Computed values

[r2SCAN] triclinic ordered Pt2Ge0.2Si0.8 (P-1, #2), Ga(Si) defect (site 2 of 2), 1/8 substitution: electronic DOS in a window of about ±0.4 eV centered on the Fermi energy = 0.224 states/eV per atom
[r2SCAN] Cu3Sn (P63/mmc), Hf substituting for Cu, 1 in 18: electronic DOS in a window of about ±0.4 eV centered on the Fermi energy = 0.275 states/eV per atom
[r²SCAN+SOC] tetragonal Pt9In2Bi (P4/mmm, #123), neutral Bi(In) defect, periodic cell with 24 atoms: electronic DOS in a window of about ±0.4 eV centered on the Fermi energy = 0.428 states/eV per atom
[r2SCAN] Mo2CoAl9 (P1), neutral Al-on-Mo antisite (next to 9 Al and 3 Co), 36-atom cell: electronic DOS in a window of about ±0.4 eV centered on the Fermi energy = 0.305 states/eV per atom, spin polarization around the Fermi energy = -18.42 %, total spin moment ms of the cell = 3.924 μ_B, highest spin magnetic moment among all atomic sites = 1.151 μ_B
[OFR2] monoclinic Mg2RhNiSb2 (C2/c, #15): electronic DOS in a window of about ±0.4 eV centered on the Fermi energy = 0.577 states/eV per atom
[optPBE-vdW] orthorhombic Ca2Ag (Pnma, #62), neutral Ca(i) defect, periodic cell with 24 atoms: electronic DOS in a window of about ±0.4 eV centered on the Fermi energy = 0.855 states/eV per atom
[r²SCAN+SOC] monoclinic Ti5Ta3C4 (Cm, #8), neutral V(Ta) defect (site 1 of 3), periodic cell with 24 atoms: electronic DOS in a window of about ±0.4 eV centered on the Fermi energy = 0.549 states/eV per atom
[r²SCAN+SOC] Sr15CaSb4As4 (Imm2): electronic DOS in a window of about ±0.4 eV centered on the Fermi energy = 0.459 states/eV per atom
[r2SCAN] tetragonal KHg4Bi2As (P4/mmm, #123) (remark: doubtful: it relaxed to a cell whose proportions differ from the given one's by over 8%): electronic DOS in a window of about ±0.4 eV centered on the Fermi energy = 0.497 states/eV per atom, mixing energy relative to KHg4Bi3 and KHg4As3 in the P4/mmm structure = 54.10 meV/atom
[vdW-DF3-opt1] Ta5AlSi2 (I4/mcm), Ge substituting for Si, 25% Ge: electronic DOS in a window of about ±0.4 eV centered on the Fermi energy = 0.303 states/eV per atom
[LDA] Y3Zn2Al7 (R-3m), neutral Y vacancy (20-fold site), 48-atom cell: electronic DOS in a window of about ±0.4 eV centered on the Fermi energy = 0.344 states/eV per atom
[r2SCAN] orthorhombic Al8N2P4SbAs (Amm2, #38): electronic DOS in a window of about ±0.4 eV centered on the Fermi energy = 0.042 states/eV per atom, mixing energy relative to Al4NP2As and Al4NP2Sb in the Pmm2 structure = 6.168 meV/atom
[PBEsol+SOC] hexagonal U2Co3Ge (P63/mmc, #194) (remark: doubtful): electronic DOS in a window of about ±0.4 eV centered on the Fermi energy = 1.708 states/eV per atom, highest spin magnetic moment among all atomic sites = 0.046 μ_B
[LDA] orthorhombic Fe2CoNiGe8 (Immm, #71): electronic DOS in a window of about ±0.4 eV centered on the Fermi energy = 0.385 states/eV per atom, spin polarization around the Fermi energy = 21.50 %, highest spin magnetic moment among all atomic sites = 0.731 μ_B
[r²SCAN-L] CaRu2BGe2 (P4/mmm), Fe substituting for Ru, 1 in 8: electronic DOS in a window of about ±0.4 eV centered on the Fermi energy = 0.400 states/eV per atom
[optB88-vdW] orthorhombic TiNbO4 (Pmma, #51): electronic DOS in a window of about ±0.4 eV centered on the Fermi energy = 0.495 states/eV per atom, spin polarization around the Fermi energy = 28.63 %, highest spin magnetic moment among all atomic sites = 0.358 μ_B